Calculated properties

Within rev-vdW-DF2, SiHOCH3* → CH3O* + SiH* on HfSi(210) (Si-term., b < c < a) (remark: this method missed its lab check) is found to have an activation barrier relative to the adsorbed reactant of 0.41 eV.
Within transition-state theory on HSE06-D3(BJ)//r2SCAN+rVV10, the reaction SiMe3(NMe2) → SiMe3* + NMe2* (SiMe3(NMe2) = (dimethylamino)trimethylsilane) on amorphous WO3, OH coverage 4.1 nm⁻² (native WOx model) (1.46 nm² periodic slab, gas held at 10 Pa) (remark: r2SCAN+rVV10 missed its lab check on sticking probabilities; one patch of a glass that a learned potential made; with estimated vibrations) is found to have a log10 of the first-order rate constant for reaction of the adsorbed species, in s⁻¹, at 250 °C of 6.8.
Within ωB97M-V//ωB97X-D3(BJ), the gas-phase reaction MoH2Cp2 + cyclo[OSiH2OSiH2OSiH2OSiH2] → MoH(OSiH2OSiH2OSiH2OSiH3)Cp2 (second reactant: a molecular model of a siloxane ring of four Si; surface modeled: silica) is found to have an Eckart tunneling correction factor for the highest transition state at 100 °C of 1.1, an Eckart tunneling correction factor for the highest transition state at 200 °C of 1.1, an Eckart tunneling correction factor for the highest transition state at 300 °C of 1.1 and an Eckart tunneling correction factor for the highest transition state at 400 °C of 1.
The reaction N-H* + MoO2(acac)2 → N-MoO2(acac)* + Hacac (MoO2(acac)2 = bis(acetylacetonato)dioxomolybdenum) on a-Si3N4 slab terminated by NH2 (4.3 nm⁻²) and NH (4.3 nm⁻²) (2.33 nm² periodic slab, gas held at 10 Pa) was studied in transition-state theory on ωB97M-V//r2SCAN+rVV10 (remark: r2SCAN+rVV10 missed its lab check on sticking probabilities; a lower path may exist; its edge-sharing tetrahedra may be unusually reactive; one patch of a glass that a learned potential made; the slab has a lower form), where its lg(k_rev/s⁻¹), T = 250 °C equals 9.5.
one Au atom on a free-standing 1H-WS2 sheet with an isolated W vacancy (transition-state structure for through-plane migration across the sheet) was studied in r2SCAN+rVV10, where its out-of-plane distance from the center plane of the sheet equals 0.00 Å, its Bader charge of Au equals 0.31 e, its Hirshfeld spin population of Au, N↑ − N↓ equals 0.13 Bohr magnetons, its N↑ − N↓ equals 1 Bohr magnetons, its shortest Au–S interatomic distance equals 2.34 Å and its shortest Au–W interatomic distance equals 2.82 Å.
the O-site N dopant in amorphous InGaZnO (In/Ga/Zn = 1/4/1) (O site, d(Ga–O) = 1.83, 1.87, 1.97 Å in the defect-free cell, EF = E_CBM, chemical potentials from ½N2 and ½O2) was studied in r2SCAN meta-GGA (remark: a learned potential made the glass; not checked against measurements, and a related check on crystals missed; one site in one model), where its charged-state formation energy (q = +1) equals 6.02 eV and its charged-state formation energy (q = -1) equals 3.80 eV.
Within r2SCAN+rVV10, rock salt AlN with Dy on 16.7% of the cation sites (stress-free, one quasi-random Al40Dy8N48 cell) (remark: this method missed its lab check) is found to have an E − Ewz of 391.0 meV per formula unit.
Within PBE0-D4//rev-vdW-DF2, gaseous In3(C2H6Sb)3(Me)6 in the saturated vapor over solid In3(C2H6Sb)3(Me)6 (C2H6Sb has SMILES [CH3][Sb-][CH3]) (molecular crystal, space group P21/c, Z = 4 in the primitive cell) (remark: the same calculation in rev-vdW-DF2 missed its lab check on differences between like compounds; melting and decomposition are ignored; this method overstates metal-organics' vapor pressures, on average over tenfold; a very soft mode may overstate the entropy and pressure) is found to have an equilibrium mole fraction at the temperature corresponding to a vapor pressure of 1 mmHg of 1.
Hf0.5Zr0.5O2:Ba (Pca2₁, 3.12% cation-site substitution, 1.56% of O sites vacant for charge balance) (unstressed, one Zr16Hf15BaO63 SQS, uniform polarization inversion, polar → tetragonal → reversed polar) was studied in HSE06 on r2SCAN+rVV10 geometries, where its calculated energy band gap (at the transition state) equals 5.36 eV.
Within r2SCAN+rVV10//rev-vdW-DF2, the Rh2Si (101) surface [Pnma] (outer planes as cut: Rh/Rh/Si/Rh at depths of 0.0/0.2/0.5/0.8 Å, axes: 5.5 × 3.9 × 7.4 Å) (remark: not checked against measurements) is found to have an electron work function of 4.75 eV.
gaseous Mo(NtBu)2(OH)⁺ (singlet, cation of: bis(tert-butylimido)(hydroxo)molybdenum) was studied in ωB97X-D3(BJ), where its Hirshfeld charge q(Mo) equals 1.03 e, its Hirshfeld charge on each tert-butylimido ligand equals 0.04 e and its total Hirshfeld charge on the hydroxido ligand equals -0.11 e.
rock salt ZnO with Li on 4.17% of the cation sites and In on 4.17% of the cation sites (stress-free, one quasi-random Zn44Li2In2O48 cell) was studied in r2SCAN meta-GGA (remark: not checked against measurements), where its unit-cell dimension a equals 4.280 Å.
A Ga atom (bonded to 4 O; 2.64 Å from the defect) at an O vacancy (charge +2; the missing O was bonded to 1 Ga and 2 Zn; nearest metals Zn at 1.9 Å, Zn at 2.1 Å, Ga at 2.6 Å, Ga at 3.1 Å and Zn at 3.2 Å) in amorphous multicomponent oxide with In, Ga and Zn cations in a mole ratio of 1:1:2 was studied in r2SCAN meta-GGA (remark: not checked against measurements; a learned potential made the glass; without the cell's charged background, about 0.2 eV higher per unit of positive charge; with the core hole its sign may differ), where its initial-state contribution to the Ga 1s binding energy shift from the average over Ga atoms in the defect-free film equals 0.30 eV and its initial-state contribution to the Ga 1s binding energy shift, referenced to the same atom with no defect present equals 0.57 eV.
Within RPBE//rev-vdW-DF2, the reaction CH3CHCHC* → CH2CHCHC* + H* on Mo(110) is found to have an activation barrier relative to the adsorbed reactant of 0.56 eV.
Within RPBE, B2H6 adsorbed on bare C54-TiSi2(001) (coverage 0.64 per nm², reacted: 1 of its B on 1 Ti, 1 of its B on 1 Si and 1 Ti, 3 of its H on 1 Ti, rearranged, and in the adsorbate 1 B-H bond opened) (remark: not checked against measurements; the thin slab distorts; the surface is metastable, as it has a lower form; other products may be lower) is found to have a reactive chemisorption energy, gas-phase reference (negative = exothermic) of -0.62 eV.
dissociative electron attachment to gas-phase COBr yielding O⁻ and CBr was studied in B2GP-PLYP-D3(BJ)//ωB97X-D3(BJ) (remark: not checked against measurements), where its thermodynamic threshold energy at 0 K equals 6.20 eV.
Within DFT (PBEsol), Nb on C's site in 4H-SiC [P63mc] (4H polytype, quasi-cubic (k) C site, charge +1, Nb relaxed off the site) (remark: from a small supercell, whose images affect the defect strongly) is found to have a shortest Nb–C distance among the neighbors of Nb and of its initial site of 2.27 Å, a stretching constant k(Nb–C) for the nearest C among atoms neighboring Nb or its starting site of 8.8 eV/Å², a Nb–Si distance for the 3 nearest Si atoms among the neighbors of Nb and of its initial site of 2.31 Å, a Nb–Si bond-stretching force constant k (3 closest Si among the neighbours of Nb and of its original site) of 15.1 eV/Å², a distance r(Nb–Si) to the 4th nearest Si (counting atoms neighbouring Nb or its site before relaxation) of 2.66 Å and a Nb–Si stretching force constant for the 4th nearest Si among the neighbors of Nb and of its initial site of 4.8 eV/Å².
P42/nmc-phase Hf0.5Zr0.5O2 with 3.12% O-site vacancies left uncompensated (in-plane lattice fixed to the polar phase's (001) plane at 0% biaxial strain, most stable orientation of this phase, one Hf16Zr16O62 special quasirandom structure) was studied in DFT (PBEsol) (remark: not checked against measurements), where its ⟨ε∞⟩ equals 5.84.
The initial uptake of GaCl3 with no inhibitor on bare Mo(110) surface relative to amorphous Al2O3 with 7.2 OH nm⁻² (under 10 Pa of precursor) was studied in transition-state theory on optB88-vdW//r2SCAN+rVV10 (no better than guessing on published processes) (remark: r2SCAN+rVV10 missed its lab check on sticking probabilities; first steps on ideal surfaces, not a film's selectivity; one patch of a glass that a learned potential made; the slab has a lower form; this approach missed its lab check on selectivity; uptake on Al2O3 may be too high; uptake on Mo(110) may be too high), where its log10 of the Mo(110)/Al2O3 uptake rate ratio at 150 °C equals 0.0, its log10 of the Mo(110)/Al2O3 uptake rate ratio at 250 °C equals 0.0 and its log10 of the Mo(110)/Al2O3 uptake rate ratio at 350 °C equals 0.4.
Within r2SCAN-D4//ωB97X-D3(BJ), the gas-phase dissociation SiH2(SMe2) → SiH2 + Me2S (remark: not checked against measurements) is found to have a bond dissociation energy D_0 of 1.35 eV.
Within HSE06 on r2SCAN geometries, an O atom (bonded to 1 Ga and 2 Zn; 3.32 Å from the defect) at interstitial H (charge -1; as H on metal; nearest metals Ga at 1.7 Å, In at 2.1 Å, In at 2.4 Å, Zn at 2.8 Å and In at 3.0 Å) in amorphous multicomponent oxide with In, Ga and Zn cations in a mole ratio of 1:2:1 (remark: such values missed their lab check; a learned potential made the glass; usually not the lowest form at this charge; includes a lasting rearrangement of the glass) is found to have an oxygen-17 quadrupolar coupling C_Q of 5.31 MHz.
a single Mo adatom on W-substituted Ta(110) (W in 1/4 of the top layer) was studied in RPBE (remark: not checked against measurements; the added element's arrangement is assumed), where its Ea for hopping along the fast-diffusion direction equals 1.168 eV.
Within HSE06 (relaxed in HSE06), a H2_i molecule in a-In-Ga-Zn-O at an In:Ga:Zn atomic ratio of 5:1:3 (mean over near-void sites) (remark: a learned potential made the glass; not checked against measurements) is found to have a minimum activation energy for one-step splitting of H2 into one metal-bonded H and one OH group at charge 0 of 0.43 eV and a barrier height of the easiest single hop of H2 to a new site, charge state 0 of 1.20 eV.
Within B2GP-PLYP-D3(BJ)//ωB97X-D3(BJ), the electron-induced ion-pair dissociation of gaseous Mo(C2H4)(CO)2 into CO⁺ and Mo(C2H4)(CO)⁻ (remark: not checked against measurements; a ground state's spin is unsure) is found to have a thermodynamic threshold energy at 0 K of 15.48 eV.
Within PBE0-D3(BJ)/SMD//B3LYP-D4, the wet-etch step in which NH3 in water breaks the Ta-O bond of the Ta2O5 cluster model TaO(OH)2-OTaO(OH)2 (pathway with the entering group first bound to the metal, at 1 M etchant with 3 more explicit waters) (remark: this method missed its lab check; includes the metal's uptake of water; the metal may hold too few waters; forms with a further bridge, which can be much lower, were left out) is found to have a relative Gibbs energy of the pre-reactive complex (25 °C, separated reactants as zero) of -64.3 kJ/mol, a free energy of the Ta–N bond-forming transition state TS1 relative to the isolated reactants at 25 °C of -10.7 kJ/mol, a Gibbs free energy of the intermediate (bond intact, new non-water ligand on the metal) relative to the separated reactants at 25 °C of -68.6 kJ/mol, a relative free energy of TS2 at 25 °C (Ta-O cleavage, separated reactants taken as zero) of -6.0 kJ/mol and a ΔG of the product complex vs. separated reactants (25 °C) of -32.6 kJ/mol.
gaseous Y(OH)3 was studied in PBE0-D3(BJ), where its r(Y-O) between the central atom and the ligand equals 2.023 Å, its IAO partial charge of the central Y atom equals 1.48 e and its q_Bader(Y), central atom equals 2.29 e.
MgPd5P [P4/mmm] (structure optimized with r2SCAN) was studied in r2SCAN + Boltzmann transport with a constant mean free path (remark: this method missed its lab check; the mean Hall coefficient's sign depends on the scattering that is assumed), where its ordinary low-field Hall coefficient RH for B ∥ a at 295 K (negative for electrons) equals 5.68 ×10⁻¹⁰ m³/C, its low-field ordinary Hall coeff. (295 K, B ∥ c, n-type negative) equals 0.191 ×10⁻¹⁰ m³/C and its ordinary Hall effect (OHE) coefficient averaged over orientations at 295 K (weak field, negative for electrons) equals 3.85 ×10⁻¹⁰ m³/C.
A Si atom (bonded to 2 N and 2 C) of intact adsorbed SiMe2(NMe2)2 on bare RuAl(110) surface (adsorbed at an areal density of 1.00/nm²) was studied in r2SCAN ΔSCF on r2SCAN+rVV10 geometries (remark: its lab check passed, but had no case like this; the hole is probably overscreened in this small cell), where its Si 2p3/2 binding energy (referenced to the Fermi level, calibrated to one measured line) equals 101.88 eV.
the aqueous cleavage of the Ge-O bond of Ge(OH)3-OSiH3 (a cluster model of SiGe's oxide) by H2O2 (keeping its O-O bond) (3 additional explicit water molecules, 1 M etchant, associative mechanism) was studied in ωB97M-V/C-PCM//B3LYP-D4 (remark: this method missed its lab check; the change with temperature is unreliable), where its log10 of the Eyring rate constant per bond (s⁻¹) at 80 °C and 1 M etchant equals 0.1.
Within HSE06 hybrid DFT, Nb on Ge's site in zinc-blende GeSi [F-43m] (ordered model, charge -1, 2 unpaired electrons) (remark: from a small supercell, whose images affect the defect strongly) is found to have a d_Nb–Si (4 nearest Si) of 2.49 Å and a spring constant along the Nb–Si axis for each of the 4 nearest Si atoms of 9.5 eV/Å².
Within r2SCAN on rescaled PBEsol geometries, Pt [Fm-3m] (remark: not checked against measurements) is found to have a bulk ballistic G/A along [011] (T = 300 K) of 2.03 ×10¹⁵ S/m².
a freestanding HfO2 membrane with (001) faces and 6 cation layers, derived from the polar oIII polymorph (Pca2_1) (c as the polar axis, negative surface decorated with H⁺ and positive surface with OH⁻, 3 of each per 1×2 cell of area 52 Å²) was studied in r2SCAN+rVV10 (remark: not checked against measurements), where its average bond length in cation layer 1 from the positive polar surface equals 2.092 Å, its average bond length in cation layer 2 from the positive polar surface equals 2.130 Å, its average bond length in cation layer 3 from the positive polar surface equals 2.129 Å, its average bond length in cation layer 4 from the positive polar surface equals 2.130 Å, its average bond length in cation layer 5 from the positive polar surface equals 2.127 Å and its average bond length in cation layer 6 from the positive polar surface equals 2.094 Å.